Calculated properties

According to ωB97M-V/SMD//B3LYP-D4, the aqueous cleavage of the Ge-Ge bond of Ge(OGeH3)(GeH3)2-GeH3 (a cluster model of germanium under its native oxide) by water (associative route in pure H₂O, 3 explicit waters in addition to the reactants) (remark: this method missed its lab check; in ωB97M-V/SMD it lies below a neighboring minimum, so is no barrier from that side) has an activation free energy ΔG‡ from the isolated reactants to TS1 at 25 °C (H transfer with formation of the Ge-O bond) of 130.8 kJ mol⁻¹ and a TS3 free energy referenced to the free reactants (H transfer, 25 °C) of 126.8 kJ mol⁻¹.
According to PBEsol, the band of the bend of OH bonded to Si (mixed with the rock of CH3 bonded to C; the higher in wavenumber of 2 such; one mode per cell) at the reacting site after the step O-HfCl3* + tBuOH → O-HfCl2(OtBu)* + HCl (earlier: HfCl4 binds at O-H and loses Cl as HCl) on α-cristobalite SiO₂(101) surface with 4.9 single silanol groups per nm² (1.6 nm² supercell) (remark: not checked against measurements; the product may have lower forms) has an IR intensity per cell with the field normal to the surface of 26 km/mol.
At the rev-vdW-DF2 level, Ni(CH3NC(CH3)NCH2)(Me-amd) adsorbed on Al-terminated Ni2Al3(10-11) (Me-amd: N,N'-dimethylacetamidinate) shows a d_min(Ni–Al), adsorbate Ni to surface Al of 2.34 Å, a d_min(C–Al), adsorbate C to surface Al of 2.04 Å, a d_min(N–Al), adsorbate N to surface Al of 1.93 Å, a d_max(C-N) within the adsorbate of 1.51 Å, a length of the longest C-C bond within the adsorbed species of 1.52 Å and a d_max(Ni-N) within the adsorbate of 2.11 Å.
According to PBEsol on r2SCAN geometries, In_Ta in a-TaC (site-averaged) (remark: not checked against measurements; a learned potential made the glass; some hops differ from the host atom's; only 1 site gave a value; sites were chosen for an easy hop of the host's atom) has a Q − Q_self for the vacancy hop, with Ta as the self-diffusing atom (barrier difference less binding) of -0.54 eV.
At the optB88-vdW on rev-vdW-DF2 geometries level, an ordered monolayer of the carboxylic acid C12H22O2 (R-COOH → RCOO* + ½ H2, R = undec-10-enyl) on bare NiAl(110) (3.46 molecules per nm², 2 per cell) (remark: not checked against measurements; noisy by about 0.05 eV) shows a work function of the bare surface of 4.88 eV.
According to r²SCAN, a Cr substitutional on La in hexagonal lanthanum(III) oxide (total spin moment of 1 μB in the +4 charge state and 0 μB in the +3 charge state) (remark: one charge would lose its carrier to a band; the host itself traps this carrier about as well; this method missed its lab check) has a transition level (+4/+3) above E_v of -0.31 eV and a transition level (+4/+3) below E_c of 4.53 eV.
At the r2SCAN+rVV10 level, the reaction Zn-O + H2O → Zn-OH + H-O of one molecule with one Zn-O bond in amorphous-phase ZnSnO₃ (single representative site, r(Zn–O) = 1.99 Å, 4 O on the attacked Zn, 4 Zn on the leaving O, angles to the bond 90°/109°/113°) (remark: barely checked against measurements; a learned potential made the glass; other bonds change too; probably about 0.2 eV too low, to judge by coupled cluster on molecules; the search is unsure in glasses with a metal; includes the molecule's move from another atom, where it may react more easily) shows a ΔE‡ relative to the molecule's lowest minimum beside the bond of 2.02 eV.
According to RPBE on rescaled r2SCAN geometries, N trapped at a vacancy in Ag in Fm-3m (vacancies in equilibrium, under 1 bar of N2, if no compound forms) (remark: not checked against measurements; a site further from the vacancy may bind it more) has a log₁₀ solubility of N (N/host atomic ratio) at 100 °C of -57.4, a log₁₀ solubility of N (N/host atomic ratio) at 400 °C of -33.2 and a log₁₀ solubility of N (N/host atomic ratio) at 800 °C of -21.9.
At the r²SCAN level, Feᵢ migration in hafnium diboride in No. 191 (remark: not checked against measurements; may not be converged with the cell's size; a structure wasn't relaxed in its final electronic state) shows a transition-state solution energy of Fe, highest saddle, vs. elemental bulk Fe of 9.63 eV.
At the HSE06 ΔSCF on r2SCAN+rVV10 geometries level, a Cl atom (in Cl2Si; bonded to Si; one of 2 alike) of the adsorbed product of the step O-H* + O-SiCl3* → (O)2SiCl2* + HCl (earlier: SiCl4 binds at O-H and loses Cl as HCl) on amorphous InGaZnO4 with 6.9 OH per nm² (coverage 0.86 per nm²) (remark: its lab check passed, but had no case like this; one small patch, and a learned potential made the glass; the surface is metastable, as it has a lower form; the product may have lower forms) shows an E_B(Cl 2p3/2) (adsorbate-free surface E_vac = 0, calibrated to one experimental line) of 204.89 eV.
According to binary-encounter-Bethe (BEB) theory on G0W0 levels//ωB97X-D3(BJ), gaseous AlMe3(NMe3) (name: trimethyl(trimethylamine)aluminium) (remark: not checked against measurements) has a ⟨σ_ion v⟩ for Maxwellian electrons at kT_e = 2 eV of 6.8e-16 m³/s, a ⟨σ_ion v⟩ for Maxwellian electrons at kT_e = 3 eV of 5.4e-15 m³/s, a ⟨σ_ion v⟩ for Maxwellian electrons at kT_e = 5 eV of 3.5e-14 m³/s and a ⟨σ_ion v⟩ for Maxwellian electrons at kT_e = 10 eV of 1.8e-13 m³/s.
According to r²SCAN, a complex of a Cl substitutional on C and a C-on-Si antisite in 4H-carborundum (hk pair with h on the C sublattice and k on the Si sublattice, net magnetic moment 1 μB when the charge is 0 and 0 μB when it is -1) (remark: the same atoms are lower as another defect; depends on the cell's size; such values missed their lab check) has an emission FWHM at 0 K for hole capture in charge state -1 of 0.47 eV.
At the PBEsol on HSE06 geometries level, vanadium (V, which isn't a vacancy) on Ti's site in rutile TiO2 in P42/mnm (charge 0, spin 1/2, about C2v symmetry, nucleus: Ti with 6 O at 1.94 to 1.98 Å, 3.58 Å from the atom with the most spin, mean of 4 alike) (remark: hardly checked against measurements for such a metal; its structure isn't quite that of the measured centre) shows an A_iso(⁴⁷Ti) of -2.83 MHz and a dipolar hyperfine constant T for ⁴⁷Ti (A∥ = a_iso + 2T) of -0.41 MHz.
At the PBEsol on HSE06 geometries level, a complex of a Li substitutional on Ga and a Ca substitutional on Ga in β-gallia in No. 12 (charge 0, spin 1/2, on the Ga site with 4 O at a mean 1.84 Å and the Ga site with 6 O at a mean 2.00 Å, about C1 symmetry, nucleus: Li with 4 O at 1.77 to 2.29 Å, part of the defect, 2.47 Å from the atom with the most spin) shows an a_iso(⁷Li) of -1.43 MHz, an anisotropic ⁷Li hyperfine constant b (A∥ = a + 2b) of 2.03 MHz, a ⁷Li quadrupole coupling constant (QCC) of 0.37 MHz and a Voronoi atomic spin population ρ of -0.001 electrons.
At the r2SCAN with a full core hole level, an O atom (neighbours Ga at 1.93 Å (which has 4 O), Zn at 1.99 Å (4 O), Zn at 2.06 Å (5 O), Zn at 2.16 Å (4 O)) in amorphous Ga-Zn oxide (Ga:Zn = 1:5) (defect-free, quenched sample 6, 1 eV broadening, energy scale calibrated to ZnO's measured peak) (remark: not checked against measurements; a learned potential made the glass) shows a peak photoabsorption cross section in the single-peaked O K-edge spectrum of 1.54 Mb.
At the ωB97M-V//r2SCAN+rVV10 with a CCSD(T) cluster correction level, the reaction H(g) + SiH2Cl* → SiH2* + HCl(g) (abstraction by a radical) at a surface C atom on otherwise hydrogen-terminated diamond(110) (H on an adjacent C, 1.07 nm² surface cell) (remark: r2SCAN+rVV10 missed its lab check on barriers) shows an activation energy from the adsorbed state of 0.64 eV, a relative energy of the transition state (zero = separated reactants) of 0.64 eV, a reverse activation barrier measured from the adsorbed final state of 0.75 eV and an overall kinetic barrier for reaction and desorption (largest cumulative climb between any state and a later one) of 0.64 eV.
According to r2SCAN+rVV10, single Cl atom on free-standing 1L h-BN with a four-atom vacancy of one B plus its three first neighbours (atom at the site where it lands) (remark: bonds of the sheet break open) has an out-of-plane distance from the sheet's midplane of 1.84 Å, an AIM atomic charge q(Cl) of -0.73 e, a μ_Cl (PAW sphere) of 0.08 μB, a d_min(guest Cl–sheet B) of 1.84 Å, a maximum displacement magnitude u_max among sheet atoms of 0.58 Å and a M_tot (spin) of 1 μB.
According to LDA on r2SCAN+rVV10 geometries, a shorted capacitor of polar (Pca21) Hf0.5Zr0.5O2 (001) between Si-ended CoSi2(001) electrodes (8 cation planes thick, ordered alloy, fluorite-type CoSi2 strained to fit the film, abrupt single-domain model, polarization counted from cubic fluorite, with 1/2 O added and 1/2 H added for each outermost cation at its top interface, polarized away from the top interface) (remark: not checked against measurements; the electrode is strained by up to 5.1%; an electrode reconstructed; includes any change in the interface's reconstruction) has a stoichiometric-to-hydroxylated interface energy change, referenced to O₂ and H₂ at 0 K, uncorrected of -4.95 eV per OH added.
According to rev-vdW-DF2, Ta(CH₃O)₄(NH₃)* decomposition to Ta(CH₃O)₄* and NH₃* over the N-terminated (101̄1) facet of epsilon-TaN (remark: this method puts whole depositions too far uphill) has a ΔE_r (each adsorbed species calculated separately) of -0.99 eV.
According to r2SCAN-D4//ωB97X-D3(BJ), gaseous CoH(iPr-amd) (name: (N,N'-diisopropylacetamidinato)hydridocobalt) (remark: not checked against measurements; not a one-electron transition, so may not be a spectrum's first strong band) has a VIE of 7.05 eV.
At the PBEsol on rescaled r2SCAN geometries level, a free-standing 1.17 nm thick (001) film of TaAs in I41md (8 atomic layers, unlike faces with the top one Ta-terminated, with 8.4 O atoms/nm² adsorbed in an ordered layer on the top face, 300 K, current along the less conductive in-plane <100> axis) (remark: not checked against measurements) shows a ballistic electrical conductance per unit width with a rigid -0.2 eV shift of the Fermi level of 6.55 G₀/nm, a ballistic electrical conductance per unit width with a rigid -0.1 eV shift of the Fermi level of 5.82 G₀/nm, a ballistic electrical conductance per unit width with a rigid +0.1 eV shift of the Fermi level of 3.67 G₀/nm and a ballistic electrical conductance per unit width with a rigid +0.2 eV shift of the Fermi level of 3.59 G₀/nm.
According to PBE0-D3(BJ) on r2SCAN+rVV10 geometries, the reaction Nb-O + HBr → Nb-Br + H-O of one molecule with one Nb-O bond in amorphous Nb2O5 (at one 3.39 Å bond picked for a low transition state, with the attacked Nb bonded to 5 O, and the leaving O to 2 Nb at angles of 113° and 134° to the bond) (remark: the same calculation in r2SCAN+rVV10 missed its lab check on reaction energies; a learned potential made the glass; other bonds change too; the search is unsure in glasses with a metal; the molecule falls apart with no barrier; the attacked bond doesn't fully break; counted from a lower form of the glass) has an energy of reaction from the separated gas molecule and glass, negative when energetically favored of -1.00 eV.
According to HSE06, an interstitial H atom near the interface of Al₀.₅Ga₀.₅N strained in-plane to GaN(0001) (Al₀.₅Ga₀.₅N side, 6.3 Å from interface 1, adjacent GaN (0001) with Ga polarity, charge state +1 at a 1 Ga + 1 N site, charge state -1 at a 2 Al + 1 Ga site) (remark: one site in one model; shallow levels aren't counted; its depth differs with its charge) has a thermodynamically stable charge state for E_F at the GaN valence band maximum of 1 e and a charge state with the lowest formation energy for E_F at the CBM of GaN of -1 e.
At the r2SCAN with HSE06 band edges level, Cr on B's site in Al7BN8 in Cm (an ordered alloy, in the growth that favours it most, with chemical potentials relative to the elements of -0.72 eV for Cr and -1.72 eV for B) (remark: the host itself is unstable; the chemical potentials are unsure; not checked against measurements) shows a defect formation energy at mid-gap of -0.83 eV.